Computed values

## orthorhombic SiSe2(010) on rhombohedral BaTiO3(11-20)
r2SCAN+rVV10 with HSE06 band edges results
VBO (SiSe2 − BaTiO3): 0.62 eV
CBO (SiSe2 − BaTiO3): -0.39 eV

## I41/a SrMoO4(101) on Fm-3m Li2O(111)
r2SCAN+rVV10 with HSE06 band edges results
VBO (SrMoO4 − Li2O): -1.55 eV
CBO (SrMoO4 − Li2O): -3.04 eV

## tetragonal Ba3TiS5(001) on tetragonal SnO(001)
r2SCAN+rVV10 with HSE06 band edges results
VBO (Ba3TiS5 − SnO): -1.39 eV
CBO (Ba3TiS5 − SnO): 0.57 eV

## orthorhombic Ca3GeO(110) on orthorhombic SrGa2Te4(010)
r2SCAN+rVV10 with HSE06 band edges results
VBO (Ca3GeO − SrGa2Te4): 1.11 eV
CBO (Ca3GeO − SrGa2Te4): 0.87 eV

## tetragonal LuVO4(100) on orthorhombic Ag3PS4(100)
r2SCAN+rVV10 with HSE06 band edges results
VBO (LuVO4 − Ag3PS4): -2.44 eV
CBO (LuVO4 − Ag3PS4): -0.31 eV

## orthorhombic InVO4(010) on rhombohedral CrI3(0001)
r2SCAN+rVV10 with HSE06 band edges results
VBO (InVO4 − CrI3): -3.52 eV
CBO (InVO4 − CrI3): -0.35 eV

## rhombohedral Sr3V2O8(0001) on hexagonal WSe2(0001)
r2SCAN+rVV10 with HSE06 band edges results
VBO (Sr3V2O8 − WSe2): -0.78 eV
CBO (Sr3V2O8 − WSe2): 3.03 eV

## tetragonal Rb2HgO2(001) on tetragonal BaS3(100)
r2SCAN+rVV10 with HSE06 band edges results
VBO (Rb2HgO2 − BaS3): 1.44 eV
CBO (Rb2HgO2 − BaS3): 2.38 eV

## tetragonal CdSiAs2(110) on tetragonal ZnSnP2(110)
r2SCAN+rVV10 with HSE06 band edges results
remark: not checked against measurements
VBO (CdSiAs2 − ZnSnP2): 0.20 eV
CBO (CdSiAs2 − ZnSnP2): -0.06 eV

## tetragonal AlInAs2(001) [zincblende (100)] on cubic InP(100), fit 2
r2SCAN+rVV10 with dielectric-dependent hybrid r2SCAN band edges results
remark: not checked against measurements
VBO (AlInAs2 − InP): 0.19 eV
CBO (AlInAs2 − InP): 0.25 eV

## tetragonal Cu2HgSiTe4(110) on hexagonal WSe2(0001)
r2SCAN+rVV10 with HSE06 band edges results
VBO (Cu2HgSiTe4 − WSe2): 0.49 eV
CBO (Cu2HgSiTe4 − WSe2): -0.23 eV

## P63mc AlN(11-20) on Cm ScAl3N4(010) [wurtzite (11-20)]
r2SCAN+rVV10 with HSE06 band edges results
VBO (AlN − ScAl3N4): -0.11 eV
CBO (AlN − ScAl3N4): 0.50 eV

## cubic CaF2(111) on hexagonal BN(0001)
r2SCAN+rVV10 with HSE06 band edges results
VBO (CaF2 − BN): -2.80 eV
CBO (CaF2 − BN): 1.18 eV

## tetragonal LaCuOSe(102) on tetragonal InGaAs2(100) [zincblende (110)]
r2SCAN+rVV10 with HSE06 band edges results
VBO (LaCuOSe − InGaAs2): -0.40 eV
CBO (LaCuOSe − InGaAs2): 1.66 eV

## cubic AlSb(110) on tetragonal PtS(100)
r2SCAN+rVV10 with HSE06 band edges results
VBO (AlSb − PtS): 0.63 eV
CBO (AlSb − PtS): 0.61 eV

## Ibam Na3AgO2(001) on I4mm BaSrTi2O6(110) [perovskite (100)]
r2SCAN+rVV10 with HSE06 band edges results
VBO (Na3AgO2 − BaSrTi2O6): 0.31 eV
CBO (Na3AgO2 − BaSrTi2O6): -0.70 eV

## 4H SiC(10-10) on Pm-3m Ca3SnO(100)
r2SCAN+rVV10 with HSE06 band edges results
VBO (SiC − Ca3SnO): -2.33 eV
CBO (SiC − Ca3SnO): 0.57 eV

## F-43m InAs(110) on P4/nmm BaHBr(001)
r2SCAN+rVV10 with HSE06 band edges results
VBO (InAs − BaHBr): 1.16 eV
CBO (InAs − BaHBr): -2.63 eV

## orthorhombic DyCl3(021) on cubic La2Zr2O7(110)
r2SCAN+rVV10 with HSE06 band edges results
remark: 4f levels left out
VBO (DyCl3 − La2Zr2O7): 0.32 eV
CBO (DyCl3 − La2Zr2O7): -0.44 eV

## tetragonal CuGaSe2(110) on cubic ZnS(110)
r2SCAN+rVV10 with HSE06 band edges results
VBO (CuGaSe2 − ZnS): 1.30 eV

## tetragonal ZnSnP2(100) on cubic BeTe(100), fit 2
hybrid DFT (HSE06) results
remark: not checked against measurements
VBO (ZnSnP2 − BeTe): 0.24 eV
CBO (ZnSnP2 − BeTe): -0.42 eV

## tetragonal AgInS2(101) on tetragonal MgGeAs2(101), fit 2
hybrid DFT (HSE06) results
remark: this method missed its lab check
VBO (AgInS2 − MgGeAs2): -0.44 eV
CBO (AgInS2 − MgGeAs2): -0.51 eV

## monoclinic Bi2Se3O10(11-1) on rhombohedral GeSb2Te4(0001)
r2SCAN+rVV10 with HSE06 band edges results
VBO (Bi2Se3O10 − GeSb2Te4): -3.49 eV

## orthorhombic K2PtS2(011) on cubic SrF2(111)
r2SCAN+rVV10 with HSE06 band edges results
VBO (K2PtS2 − SrF2): 5.22 eV
CBO (K2PtS2 − SrF2): -1.44 eV

## cubic GaSb(100) on cubic InP(100), fit 2
r2SCAN+rVV10 with dielectric-dependent hybrid r2SCAN band edges results
VBO (GaSb − InP): 1.07 eV

## P-4m2 HgCdTe2(001) [zincblende (100)] on R-3m Ba2PCl(10-14)
r2SCAN+rVV10 with HSE06 band edges results
VBO (HgCdTe2 − Ba2PCl): -0.26 eV
CBO (HgCdTe2 − Ba2PCl): -1.64 eV

## hexagonal BN(0001) on orthorhombic In4Te3(010)
r2SCAN+rVV10 with HSE06 band edges results
VBO (BN − In4Te3): -2.70 eV
CBO (BN − In4Te3): 2.35 eV

## cubic AgI(100) on tetragonal CuInTe2(001), fit 3
hybrid DFT (HSE06) results
remark: not checked against measurements
VBO (AgI − CuInTe2): -0.63 eV
CBO (AgI − CuInTe2): 0.80 eV

## tetragonal Ba2HfS4(001) on cubic GaAs(100)
r2SCAN+rVV10 with HSE06 band edges results
VBO (Ba2HfS4 − GaAs): -2.05 eV
CBO (Ba2HfS4 − GaAs): -1.73 eV

## hexagonal BN(0001) on orthorhombic SnS(100)
r2SCAN+rVV10 with HSE06 band edges results
VBO (BN − SnS): -2.12 eV
CBO (BN − SnS): 2.17 eV

## Pnma PbCl2(100) on I4/mmm Ba2SnO4(001)
r2SCAN+rVV10 with HSE06 band edges results
VBO (PbCl2 − Ba2SnO4): -0.50 eV

## monoclinic La2Si2O7(011) on orthorhombic CaNb2O6(110)
r2SCAN+rVV10 with HSE06 band edges results
VBO (La2Si2O7 − CaNb2O6): 1.38 eV
CBO (La2Si2O7 − CaNb2O6): 3.05 eV